DFT results

| Crystal | Symmetry | System | Functional | Remark | Result | expt. |
|---|---|---|---|---|---|---|
| ScMoGa6 | Cmmm, no. 65 | - | DFT (r2SCAN) | - | ρ 7.35 g/cm³; formation energy ΔE_cp relative to the most competing phases 64 meV atom⁻¹; atomisation energy per atom 3.62 eV per atom; density of states at the Fermi level 0.31 per eV per atom | - |
| SrMo4Re2Se8 | P-1, no. 2 | - | hybrid DFT (HSE06) | - | theoretical VBM–CBM gap 1.73 eV | - |
| Ba4GeSe2 | I-42d, no. 122 | - | DFT (r2SCAN) | - | elastic shear modulus 17 GPa; Young's modulus of elasticity 42 GPa | - |
| Ca2Cd2As2Se | R-3m, no. 166 | - | r²SCAN+rVV10 | - | elastic shear modulus 35 GPa; Young's modulus of elasticity 86 GPa | - |
| MgPt2Cu | P4/mmm, no. 123 | neutral magnesium vacancy | DFT (r2SCAN) | - | M_tot(with vacancy) − M_tot(pristine) 0.00 μB | - |
| Nd7B8C8Te2SeS2 | P1, no. 1 | - | r²SCAN+rVV10 | - | K_0 117 GPa | - |
| titanium disilicide(118) slab | I41/amd, no. 141 | - | DFT (r2SCAN) | - | E_surf 1.70 J m-2 | - |
| LaPtP(10-11) slab | P-6m2, no. 187 | - | DFT (r2SCAN) | - | r²SCAN ΔE_ads(H) -0.75 eV | - |
| Lu6Rh8O21 | C2/c, no. 15 | - | DFT (r2SCAN) | the magnetic order is undecided | max. atomic moment 0.18 μB; spontaneous magnetization 0.03 T; magnitude of the spin polarisation of the Fermi-level density of states 31 %; energy change from FM to the most stable non-FM ordering 0.0 meV per magnetic atom | - |
| HfSn3F12 | P-1, no. 2 | - | DFT (r2SCAN) | - | mean atomic volume 16.4 Å³/atom | - |
| tungsten trioxide | I-42d, no. 122 | - | hybrid DFT (HSE06) | - | theoretical lowest direct bandgap 4.60 eV | WO3 (P21/c): smallest direct gap = 3.5 eV (direct optical gap, photoelectrochemical) |
| Ag2CuPO4 | P1, no. 1 | - | DFT (r2SCAN) | - | m_h* along the heaviest direction 7.31 mₑ; energy separation between the highest and second-highest valence bands at the VBM k-point 0.76 eV; minimum splitting between the top two valence bands near the VBM 0.51 eV; splitting between the spin-up and spin-down valence band maxima 0.00 eV | - |
| Sc2CoGe6 | Cmce, no. 64 | - | DFT (r2SCAN) | - | mean atomic volume 17.4 Å³/atom | - |
| berndtite (tin disulfide) | P-3m1, no. 164 | - | r²SCAN+rVV10 | - | magnetic moment 0.00 Bohr magnetons per atom | - |
| Ba2PdAl2Si3S12 | I4/mcm, no. 140 | substitutional phosphorus impurity at the sulfur site | the study of a defect (r²SCAN, against HSE06's band edges) | - | defect formation energy at mid-gap under the most favorable growth conditions 2.36 eV; acceptor-related photoluminescence band maximum ħω_max 1.18 eV; classical barrier for nonradiative carrier capture 0.73 eV | - |
| Mg2Sc2O5 | Pbam | - | DFT (r2SCAN) | - | ρ 3.90 g/cm³; atomisation energy per atom 6.24 eV per atom | - |